Relaxed structures from a DFT study of W on Hf's site next to a vacancy of O in HfZrO4 (Pc); polar orthorhombic phase, Hf and Zr in alternate (001) planes, on the O site with 1 Hf and 2 Zr at a mean 2.11 Å

They can include metastable forms, forms that only their symmetry keeps from distorting, and reference structures, such as a clean host or a free molecule. Many lattices were held, and may come from another functional. Learned potentials proposed many of the starting structures, and made any amorphous part.

A supercell with the defect (23 Hf, 95 O, 1 W and 24 Zr atoms, charge -1, net moment 1 μB), relaxed in HSE06:
143
Lattice="-5.2731 -10.1022 5.0861 -5.25 5.0511 -10.1482 5.2808 -5.0511 -10.1641" pbc="T T T"
Zr -0.129 -1.15 -17.788
O -1.419 -4.88 -16.47
O -1.389 0.17 -16.487
O -0.708 -2.205 -15.968
Hf -2.492 -6.249 -15.189
Hf 0.184 -3.88 -15.226
Hf -2.428 -1.18 -15.219
W -5.107 -8.395 -14.604
O -1.171 -4.884 -13.956
O -3.8 -0.168 -13.961
O -1.168 0.18 -13.978
O -3.773 -5.162 -13.934
O -1.983 -7.205 -13.375
O -4.549 -2.855 -13.416
O 0.706 -2.869 -13.445
O -1.912 -2.17 -13.433
Zr -2.751 -8.925 -12.654
Zr -5.285 -6.319 -12.726
Zr -0.142 -6.234 -12.682
Zr 2.501 -3.886 -12.693
Zr -2.755 -3.844 -12.656
Zr -0.129 -1.178 -12.701
Zr -2.776 1.203 -12.671
O 3.732 -5.029 -11.532
O -4.006 -10.321 -11.4
O -1.386 -9.934 -11.392
O -3.999 -5.23 -11.393
O 1.176 -5.22 -11.407
O -1.4 -4.861 -11.397
O -4.035 -0.196 -11.405
O -1.39 0.178 -11.422
O -3.358 -7.887 -10.884
O -5.98 -7.258 -10.889
O -0.725 -7.26 -10.873
O -3.35 -2.843 -10.859
O 1.921 -2.845 -10.906
O -5.983 -2.209 -10.853
O -0.716 -2.198 -10.892
O -3.308 2.134 -10.817
Hf -5.076 -8.926 -10.179
Hf 2.832 -6.236 -10.173
Hf 0.196 -3.86 -10.157
Hf -2.438 -11.298 -10.145
Hf 0.194 -8.932 -10.148
Hf -2.436 -6.214 -10.147
Hf -5.08 -3.893 -10.144
Hf -2.44 -1.163 -10.149
Hf -5.062 1.164 -10.13
O -3.815 -10.275 -8.893
O -1.187 -9.921 -8.886
O -3.812 -5.224 -8.878
O 1.453 -5.236 -8.893
O -6.45 -4.883 -8.87
O -1.171 -4.865 -8.881
O 4.087 -4.854 -8.901
O -3.81 -0.179 -8.871
O -6.441 0.165 -8.862
O -1.172 0.182 -8.902
O -1.923 -12.283 -8.355
O -4.553 -7.913 -8.365
O 0.717 -7.915 -8.355
O -7.178 -7.236 -8.354
O 3.355 -7.224 -8.353
O 0.794 -2.838 -8.381
O -1.897 -2.191 -8.369
O -4.543 2.221 -8.361
O -1.92 -7.222 -8.347
O -4.559 -2.873 -8.339
O -7.213 -2.196 -8.29
Zr -0.147 -11.304 -7.613
Zr -2.784 -8.912 -7.625
Zr 2.494 -8.909 -7.596
Zr -5.413 -6.236 -7.598
Zr -0.146 -6.24 -7.604
Zr -2.782 -3.859 -7.603
Zr 2.49 -3.91 -7.625
Zr -5.443 -1.209 -7.571
Zr -0.14 -1.182 -7.623
Zr -2.787 1.196 -7.603
Zr -8.121 -3.919 -7.542
O -9.14 -5.438 -6.435
O -1.407 0.172 -6.358
O -4.036 -10.276 -6.338
O 1.211 -10.291 -6.317
O -1.417 -9.898 -6.34
O -4.03 -5.237 -6.326
O 1.229 -5.225 -6.336
O -1.408 -4.866 -6.327
O -6.64 -4.831 -6.306
O -4.06 -0.181 -6.325
O -0.726 -12.285 -5.859
O -3.361 -7.894 -5.81
O 1.904 -7.899 -5.8
O -0.717 -7.251 -5.8
O -6.004 -7.238 -5.794
O -3.376 -2.838 -5.812
O 1.924 -2.84 -5.843
O -6.037 -2.208 -5.75
O -0.718 -2.208 -5.833
O -3.346 2.174 -5.785
O -8.759 -2.901 -5.623
Hf -2.425 -11.269 -5.114
Hf -5.081 -8.911 -5.077
Hf 0.176 -8.928 -5.053
Hf -7.752 -6.187 -5.075
Hf -2.443 -6.226 -5.072
Hf -5.085 -3.881 -5.064
Hf 0.193 -3.856 -5.056
Hf -2.441 -1.177 -5.07
O -3.788 -10.301 -3.816
O -1.178 -9.978 -3.814
O -3.821 -5.229 -3.805
O -9.153 -5.024 -3.83
O -6.464 -4.878 -3.796
O -1.182 -4.891 -3.81
O -3.822 -0.195 -3.803
O -1.183 0.177 -3.846
O -1.672 -12.492 -3.467
O -4.57 -7.931 -3.279
O -1.924 -7.254 -3.289
O -4.589 -2.878 -3.26
O 0.713 -2.859 -3.277
O -1.924 -2.228 -3.33
O -7.232 -7.194 -3.233
Zr -2.764 -8.936 -2.53
Zr -5.423 -6.246 -2.521
Zr -0.159 -6.238 -2.52
Zr -2.782 -3.866 -2.526
Zr -0.157 -1.149 -2.481
O -4.046 -10.285 -1.278
O -1.415 -9.925 -1.254
O -4.055 -5.24 -1.24
O -1.43 -4.892 -1.245
O -3.357 -7.901 -0.74
O -5.992 -7.262 -0.72
O -3.37 -2.846 -0.739
O -0.725 -2.245 -0.722
Hf -2.438 -11.273 0.003
Hf -5.08 -8.937 -0.005
Hf -2.461 -6.249 0.036
O -3.83 -10.245 1.22
O -3.825 -5.218 1.282
O -4.558 -7.915 1.792

A supercell with the defect (23 Hf, 95 O, 1 W and 24 Zr atoms, charge -1, net moment 3 μB), relaxed in HSE06:
143
Lattice="-5.2731 -10.1022 5.0861 -5.25 5.0511 -10.1482 5.2808 -5.0511 -10.1641" pbc="T T T"
Zr -0.139 -1.145 -17.786
O -1.406 -4.87 -16.478
O -1.393 0.178 -16.489
O -0.705 -2.196 -15.955
Hf -2.459 -6.232 -15.208
Hf 0.19 -3.871 -15.227
Hf -2.432 -1.174 -15.22
W -4.887 -8.62 -14.79
O -1.184 -4.869 -13.955
O -3.806 -0.173 -13.956
O -1.171 0.177 -13.972
O -3.82 -5.231 -13.941
O -1.955 -7.223 -13.411
O -4.547 -2.864 -13.425
O 0.706 -2.867 -13.437
O -1.922 -2.176 -13.424
Zr -2.737 -8.929 -12.661
Zr -5.39 -6.265 -12.703
Zr -0.149 -6.237 -12.683
Zr -2.779 -3.86 -12.674
Zr 2.489 -3.892 -12.686
Zr -0.138 -1.184 -12.693
Zr -2.783 1.2 -12.674
O 3.733 -5.015 -11.524
O -4.023 -10.296 -11.388
O -1.392 -9.941 -11.385
O -4.049 -5.229 -11.404
O 1.164 -5.221 -11.406
O -1.428 -4.877 -11.401
O -4.037 -0.192 -11.402
O -1.399 0.179 -11.419
O -3.376 -7.877 -10.934
O -5.97 -7.264 -10.902
O -0.734 -7.272 -10.88
O -3.349 -2.852 -10.868
O 1.922 -2.862 -10.873
O -5.98 -2.205 -10.869
O -0.718 -2.199 -10.885
O -3.319 2.156 -10.833
Hf -5.074 -8.933 -10.156
Hf 2.826 -6.217 -10.16
Hf -2.448 -1.167 -10.152
Hf -2.431 -11.299 -10.124
Hf 0.196 -8.936 -10.134
Hf -2.45 -6.229 -10.149
Hf -5.083 -3.879 -10.141
Hf 0.179 -3.867 -10.146
Hf -5.069 1.173 -10.128
O -3.808 -10.273 -8.883
O -1.168 -9.943 -8.866
O -3.814 -5.226 -8.884
O 1.446 -5.227 -8.89
O -6.447 -4.891 -8.885
O -1.187 -4.877 -8.885
O 4.085 -4.797 -8.904
O -3.818 -0.183 -8.874
O -6.447 0.178 -8.867
O -1.188 0.181 -8.902
O -4.541 -7.913 -8.371
O 0.72 -7.91 -8.352
O -7.177 -7.237 -8.353
O -1.917 -7.242 -8.363
O 0.716 -2.866 -8.357
O -1.918 -2.185 -8.366
O -1.92 -12.29 -8.323
O 3.353 -7.204 -8.345
O -4.556 -2.874 -8.338
O -7.182 -2.196 -8.335
O -4.556 2.194 -8.335
Zr -0.135 -11.333 -7.563
Zr -2.769 -8.926 -7.602
Zr 2.493 -8.904 -7.605
Zr -5.407 -6.239 -7.604
Zr -0.145 -6.229 -7.606
Zr -8.085 -3.9 -7.58
Zr -2.779 -3.861 -7.604
Zr 2.489 -3.869 -7.62
Zr -5.425 -1.196 -7.583
Zr -0.15 -1.181 -7.624
Zr -2.789 1.198 -7.605
O -9.191 -5.342 -6.372
O -1.408 0.174 -6.353
O -4.045 -10.283 -6.335
O 1.219 -10.258 -6.326
O -1.418 -9.922 -6.317
O -4.028 -5.238 -6.328
O 1.221 -5.223 -6.331
O -1.408 -4.868 -6.329
O -6.635 -4.841 -6.321
O -4.05 -0.176 -6.324
O -3.358 -7.899 -5.806
O 1.909 -7.894 -5.795
O -0.725 -7.254 -5.811
O -5.994 -7.245 -5.804
O 1.917 -2.858 -5.788
O -8.633 -2.817 -5.829
O -3.359 -2.848 -5.805
O -5.988 -2.187 -5.76
O -0.719 -2.203 -5.823
O -3.344 2.184 -5.775
O -0.697 -12.28 -5.749
Hf -2.437 -11.3 -5.065
Hf -5.084 -8.923 -5.075
Hf 0.174 -8.92 -5.068
Hf -7.729 -6.203 -5.085
Hf -2.449 -6.224 -5.07
Hf -5.078 -3.875 -5.067
Hf 0.186 -3.856 -5.052
Hf -2.44 -1.176 -5.066
O -3.825 -10.273 -3.822
O -1.178 -9.932 -3.801
O -9.1 -5.197 -3.766
O -3.822 -5.225 -3.804
O -6.457 -4.874 -3.799
O -1.187 -4.89 -3.81
O -3.832 -0.194 -3.803
O -1.189 0.179 -3.839
O -4.566 -7.92 -3.279
O -7.207 -7.217 -3.252
O -1.926 -7.245 -3.285
O -4.58 -2.874 -3.26
O 0.701 -2.865 -3.252
O -1.923 -2.216 -3.313
O -1.95 -12.247 -3.223
Zr -2.783 -8.927 -2.535
Zr -5.424 -6.246 -2.52
Zr -0.159 -6.236 -2.525
Zr -2.785 -3.858 -2.522
Zr -0.153 -1.142 -2.474
O -4.046 -10.291 -1.273
O -1.416 -9.927 -1.258
O -4.056 -5.235 -1.238
O -1.425 -4.882 -1.248
O -3.357 -7.904 -0.739
O -5.995 -7.266 -0.72
O -3.368 -2.841 -0.726
O -0.722 -2.223 -0.701
Hf -2.452 -11.28 0
Hf -5.086 -8.94 -0.005
Hf -2.461 -6.24 0.027
O -3.837 -10.271 1.233
O -3.816 -5.219 1.285
O -4.562 -7.917 1.773
